Calculated properties

According to transition-state theory on HSE06-D3(BJ)//r2SCAN+rVV10, the reaction Hf-O-H* + ZrCl4 → Hf-O-ZrCl3* + HCl (next cycle's ligand exchange; following O-H* + HfCl4 → O-HfCl3* + HCl and then O-HfCl3* + H2O → O-HfCl2(OH)* + HCl and then O-HfCl2(OH)* + H2O → O-HfCl(OH)2* + HCl and then O-HfCl(OH)2* + H2O → O-Hf(OH)3* + HCl; the grafted Hf is bonded to one O and one OH of the surface) on α-cristobalite SiO2(101) with single silanols (one OH per surface Si) at 4.9 per nm² (periodic surface cell, 1.63 nm²) (remark: r2SCAN+rVV10 missed its lab check on barriers; a lower path may exist; the products lie above the transition state) has a log10(k/s⁻¹) from the adsorbed state at 100 °C of -1.9, a log10(k/s⁻¹) from the adsorbed state at 200 °C of 1.2, a log10(k/s⁻¹) from the adsorbed state at 300 °C of 3.2 and a log10(k/s⁻¹) from the adsorbed state at 400 °C of 4.6.